Compound & Case & Functional & Remark & Result \\
\hline
4H-silicon carbide & As$_{\mathrm{Si}}$-B$_{\mathrm{C}}$, 4H polytype, charge +1, spin 1/2, on the quasi-cubic site of C and the quasi-cubic site of Si, about C1 symmetry & HSE06 & probably depends on the cell's size & total spin-up minus spin-down population of the As atoms 0.00 electrons; total spin-up minus spin-down population of the B atoms 0.29 electrons; total spin-up minus spin-down population of the C atoms 0.55 electrons; total spin-up minus spin-down population of the Si atoms 0.16 electrons \\
gallium(III) arsenide & As$_{\mathrm{Ga}}$-Sn$_{\mathrm{Ga}}$, charge 0, spin 1/2, about Cs symmetry & DD-PBE0 on HSE06 geometries & - & total spin-up minus spin-down population of the As atoms 0.80 electrons; total spin-up minus spin-down population of the Ga atoms 0.19 electrons; total spin-up minus spin-down population of the Sn atoms 0.01 electrons \\